First-principles data

r²SCAN gives one silicon and one tin atom with their lattice sites swapped in SnRb2Si3O9 (space group #176) (charge: 0) an antisite pair formation energy (nearby sites) of 2.79 eV. r2SCAN+rVV10 gives one arsenic and one strontium atom with their lattice sites swapped in Sr3As2 (space group #62) (charge: 0) (remark: ends as another defect, in which an exchanged atom lies far from the site that it was given) an antisite pair formation energy (nearby sites) of 4.20 eV.